According to transition-state theory on r2SCAN+rVV10, the reaction N-[C3H7Cl2Si]* + HfCp(NMe2)3 → N-Hf(C5H5)(NMe2)2* + [C3H7Cl2Si]NMe2 (HfCp(NMe2)3 = (cyclopentadienyl)tris(dimethylamido)hafnium) at a full inhibitor layer of trichloro(propyl)silane (bound by Si(nPr)Cl3 + H* → SiC3H7Cl2* + HCl; 2.6 per nm²) on amorphous Si₃N₄ with surface densities of 4.3 NH₂ and 4.3 NH per nm² (at a gas pressure of 10 Pa, in a 1.16 nm² simulation cell) (remark: not checked against measurements; from a constrained structure, not a true saddle; its edge-sharing tetrahedra may be unusually reactive; one patch of a glass that a learned potential made; the final products' energy is unknown; the slab has a lower form; with estimated vibrations) has a log10(r_net / s⁻¹) per site at 150 °C, competing reactions neglected of -81.8, a log10(r_net / s⁻¹) per site at 250 °C, competing reactions neglected of -67.0 and a log10(r_net / s⁻¹) per site at 350 °C, competing reactions neglected of -56.9.
At the transition-state theory on r2SCAN+rVV10 level, the reaction RuCpEt(CO)2 → C9H9O2Ru* + H* (by C-H scission; RuCpEt(CO)2 = dicarbonyl(cyclopentadienyl)(ethyl)ruthenium) on bare Cu(111) surface (at a gas pressure of 10 Pa, in a 0.88 nm² simulation cell) (remark: this method missed its lab check on sticking probabilities; a lower path may exist; assumes that the H is carried off; with estimated vibrations) shows a log10(r_net / s⁻¹) per site at 150 °C, competing reactions neglected of -5.2, a log10(r_net / s⁻¹) per site at 250 °C, competing reactions neglected of -4.6, a log10(r_net / s⁻¹) per site at 350 °C, competing reactions neglected of -4.1 and a log10(r_net / s⁻¹) per site at 450 °C, competing reactions neglected of -3.8.
According to transition-state theory on r2SCAN+rVV10, the reaction BuNH2 → C4H10N* + H* (by N-H scission; BuNH2 = butylamine) on amorphous Al2O3 with 7.2 OH per nm² (1.11 nm² cell, gas at 10 Pa) (remark: this method missed its lab check on sticking probabilities; one patch of a glass that a learned potential made; the product can fall back, so it assumes a further step that takes 1 s; the slab has a lower form; with estimated vibrations) has a log10(r_net / s⁻¹) per site at 150 °C, competing reactions neglected of -15.1, a log10(r_net / s⁻¹) per site at 250 °C, competing reactions neglected of -12.3, a log10(r_net / s⁻¹) per site at 350 °C, competing reactions neglected of -11.8 and a log10(r_net / s⁻¹) per site at 450 °C, competing reactions neglected of -12.2.
At the transition-state theory on r2SCAN+rVV10 level, the reaction [C6H17N2Si]* + Ru(tmm)(CO)3 → [C6H17N2Si]Ru(tmm)(CO)2* + CO (Ru(tmm)(CO)3 = tricarbonyl(trimethylenemethane)ruthenium) at a full inhibitor layer of bis(dimethylamino)dimethylsilane (bound by SiMe2(NMe2)2 → SiC6H17N2* + ½ H2; 1.9 per nm²) on bare Ru(0001) surface (at a gas pressure of 10 Pa, in a 1.57 nm² simulation cell) (remark: not checked against measurements; an unconfirmed saddle; with estimated vibrations) shows a log10(r_net / s⁻¹) per site at 150 °C, competing reactions neglected of -17.9, a log10(r_net / s⁻¹) per site at 250 °C, competing reactions neglected of -14.7 and a log10(r_net / s⁻¹) per site at 350 °C, competing reactions neglected of -12.5.
At the transition-state theory on optB88-vdW//r2SCAN+rVV10 level, the reaction WCl5 → WCl4* + Cl* at a full inhibitor layer of bis(dimethylamino)dimethylsilane (bound by SiMe2(NMe2)2 → SiC4H12N* + C2H6N*; 1.3 per nm²), less one molecule per cell, on bare W(110) surface (at a gas pressure of 10 Pa, in a 1.48 nm² simulation cell) (remark: not checked against measurements; from a constrained structure, not a true saddle; other bonds change too; with estimated vibrations) shows a log10(r_net / s⁻¹) per site at 250 °C, competing reactions neglected of 4.1, a log10(r_net / s⁻¹) per site at 400 °C, competing reactions neglected of 4.0 and a log10(r_net / s⁻¹) per site at 550 °C, competing reactions neglected of 4.0.
At the transition-state theory on optB88-vdW//r2SCAN+rVV10 level, the reaction Ru(dmbd)(CO)3 → Ru(dmbd)(CO)2* + CO* (Ru(dmbd)(CO)3 = tricarbonyl(2,3-dimethylbutadiene)ruthenium) at a full inhibitor layer of butanethiol (bound by BuSH → C4H9S* + ½ H2; 5.6 per nm²) on bare TiN(100) surface (at a gas pressure of 10 Pa, in a 1.78 nm² simulation cell) (remark: not checked against measurements; from a constrained structure, not a true saddle; its electronic state is in doubt; the final products' energy is unknown; the inhibitors move aside, over an unknown barrier; the reference layer relaxed to a lower form; with estimated vibrations) shows a log10(r_net / s⁻¹) per site at 150 °C, competing reactions neglected of -70.0, a log10(r_net / s⁻¹) per site at 250 °C, competing reactions neglected of -57.1 and a log10(r_net / s⁻¹) per site at 350 °C, competing reactions neglected of -48.4.
According to transition-state theory on r2SCAN+rVV10, the reaction O-H* + hexyne → O-(hexyne·H)* (hexyne = 3-hexyne) on amorphous WO₃ with 4.1 × 10¹⁴ OH/cm² (model of W native oxide) (at a gas pressure of 10 Pa, in a 1.46 nm² simulation cell) (remark: this method missed its lab check on sticking probabilities; one patch of a glass that a learned potential made; the product can fall back, so it assumes a further step that takes 1 s) has a log10(r_net / s⁻¹) per site at 150 °C, competing reactions neglected of -1.9, a log10(r_net / s⁻¹) per site at 250 °C, competing reactions neglected of -1.6, a log10(r_net / s⁻¹) per site at 350 °C, competing reactions neglected of -1.6 and a log10(r_net / s⁻¹) per site at 450 °C, competing reactions neglected of -2.8.
According to transition-state theory on rev-vdW-DF2//r2SCAN+rVV10, the reaction O-H* + SiMe2(nOct)(NMe2) → O-SiMe2(nOct)* + HNMe2 (SiMe2(nOct)(NMe2) = (dimethylamino)dimethyl(octyl)silane) on amorphous SiO2 with 4.1 OH per nm² (2.90 nm² cell, gas at 10 Pa) (remark: this method missed its lab check on sticking probabilities; a lower path may exist; crowded by its periodic images; no saddle was found; one patch of a glass that a learned potential made; the slab has a lower form) has a log10(r_net / s⁻¹) per site at 150 °C, competing reactions neglected of 1.0, a log10(r_net / s⁻¹) per site at 250 °C, competing reactions neglected of 0.2, a log10(r_net / s⁻¹) per site at 350 °C, competing reactions neglected of -0.4 and a log10(r_net / s⁻¹) per site at 450 °C, competing reactions neglected of -0.8.
According to transition-state theory on rev-vdW-DF2//r2SCAN+rVV10, the reaction [C2H5O]* + Mo(cht)(CO)3 → [C2H5O]Mo(cht)(CO)2* + CO (Mo(cht)(CO)3 = tricarbonyl(cycloheptatriene)molybdenum) at a full inhibitor layer of ethanol (bound by EtOH → C2H5O* + ½ H2; 5.9 per nm²) on bare Mo(110) surface (at a gas pressure of 10 Pa, in a 1.54 nm² simulation cell) (remark: not checked against measurements; a spectator ligand has slipped on or left its metal; from a constrained structure, not a true saddle; the constraint may raise the top; with estimated vibrations) has a log10(r_net / s⁻¹) per site at 150 °C, competing reactions neglected of -28.2, a log10(r_net / s⁻¹) per site at 250 °C, competing reactions neglected of -23.7 and a log10(r_net / s⁻¹) per site at 350 °C, competing reactions neglected of -20.6.
According to transition-state theory on r2SCAN+rVV10, the reaction [C6H5S]* + Hf(NMe2)4 → NMe2* + [C6H5S]Hf(NMe2)3 (Hf(NMe2)4 = tetrakis(dimethylamido)hafnium) at a full inhibitor layer of benzenethiol (bound by PhSH + OH* → C6H5S* + H2O; 4.2 per nm²), less one molecule per cell, on amorphous HfO₂ film surface with an areal OH density of 6.7/nm² (at a gas pressure of 10 Pa, in a 1.19 nm² simulation cell) (remark: not checked against measurements; from a constrained structure, not a true saddle; one patch of a glass that a learned potential made; the separated products may be too high; the true top may be higher; with estimated vibrations) has a log10(r_net / s⁻¹) per site at 150 °C, competing reactions neglected of 1.5, a log10(r_net / s⁻¹) per site at 250 °C, competing reactions neglected of 0.1 and a log10(r_net / s⁻¹) per site at 350 °C, competing reactions neglected of -0.9.
According to transition-state theory on HSE06-D3(BJ)//r2SCAN+rVV10, the reaction [C4H10O3P]* + Ru(tmm)(CO)3 → [C4H10O3P]Ru(tmm)(CO)2* + CO (Ru(tmm)(CO)3 = tricarbonyl(trimethylenemethane)ruthenium) at a full inhibitor layer of butylphosphonic acid (bound by BuPO3H2 + H* → PC4H10O3* + H2; 5.1 per nm²), less one molecule per cell, on silicon (100) surface, 2×1 dimer reconstruction, with one hydrogen atom on each dimer atom (at a gas pressure of 10 Pa, in a 1.18 nm² simulation cell) (remark: not checked against measurements; from a constrained structure, not a true saddle; with estimated vibrations) has a log10(r_net / s⁻¹) per site at 150 °C, competing reactions neglected of -22.2, a log10(r_net / s⁻¹) per site at 250 °C, competing reactions neglected of -17.8 and a log10(r_net / s⁻¹) per site at 350 °C, competing reactions neglected of -14.8.
According to transition-state theory on optB88-vdW//r2SCAN+rVV10, the reaction MoOF4 → MoOF3* + F* on bare Co(0001) surface (at a gas pressure of 10 Pa, in a 0.84 nm² simulation cell) (remark: r2SCAN+rVV10 missed its lab check on sticking probabilities; no saddle was found; the adsorbed molecule has a nearly broken bond; the product can fall back, so it assumes a further step that takes 1 s) has a log10(r_net / s⁻¹) per site at 150 °C, competing reactions neglected of 4.2, a log10(r_net / s⁻¹) per site at 250 °C, competing reactions neglected of 1.9, a log10(r_net / s⁻¹) per site at 350 °C, competing reactions neglected of -0.5 and a log10(r_net / s⁻¹) per site at 450 °C, competing reactions neglected of -2.2.
At the transition-state theory on rev-vdW-DF2//r2SCAN+rVV10 level, the reaction O-H* + MoCl5 → O-MoCl4* + HCl at a full inhibitor layer of acetylacetone (enol) (bound by Hacac + OH* → C5H7O2* + H2O; 3.0 per nm²) on hydroxylated m-ZrO₂(1̄11) slab carrying 4.5 bridging OH per nm² (at a gas pressure of 10 Pa, in a 1.33 nm² simulation cell) (remark: not checked against measurements; an unconfirmed saddle; the adsorbed precursor is ionized, so this holds only at about one per cell; with estimated vibrations) shows a log10(r_net / s⁻¹) per site at 250 °C, competing reactions neglected of -15.7, a log10(r_net / s⁻¹) per site at 400 °C, competing reactions neglected of -12.3 and a log10(r_net / s⁻¹) per site at 550 °C, competing reactions neglected of -10.1.
At the transition-state theory on r2SCAN+rVV10 level, the reaction O-H* + HfCl4 → O-HfCl3* + HCl at a full inhibitor layer of butylphosphonic acid (bound by BuPO3H2 + OH* → PC4H10O3* + H2O; 3.4 per nm²), less one molecule per cell, on model native oxide of Mo: a-MoO₃, 4.1 OH nm⁻² (at a gas pressure of 10 Pa, in a 1.46 nm² simulation cell) (remark: not checked against measurements; a structure isn't fully relaxed; from a constrained structure, not a true saddle; one patch of a glass that a learned potential made; the reference layer relaxed to a lower form; with estimated vibrations) shows a log10(r_net / s⁻¹) per site at 150 °C, competing reactions neglected of 4.2, a log10(r_net / s⁻¹) per site at 250 °C, competing reactions neglected of 4.1 and a log10(r_net / s⁻¹) per site at 350 °C, competing reactions neglected of 4.1.
According to transition-state theory on ωB97M-V//r2SCAN+rVV10, the reaction O-H* + HfCp(NMe2)3 → O-Hf(C5H5)(NMe2)2* + HNMe2 (HfCp(NMe2)3 = (cyclopentadienyl)tris(dimethylamido)hafnium) on amorphous Si2N2O with 1.7 NH2, 3.4 OH and 3.4 NH per nm² (1.18 nm² cell, gas at 10 Pa) (remark: r2SCAN+rVV10 missed its lab check on sticking probabilities; its edge-sharing tetrahedra may be unusually reactive; one patch of a glass that a learned potential made; the slab has a lower form) has a log10(r_net / s⁻¹) per site at 150 °C, competing reactions neglected of 4.1, a log10(r_net / s⁻¹) per site at 250 °C, competing reactions neglected of 4.0, a log10(r_net / s⁻¹) per site at 350 °C, competing reactions neglected of 3.7 and a log10(r_net / s⁻¹) per site at 450 °C, competing reactions neglected of 3.0.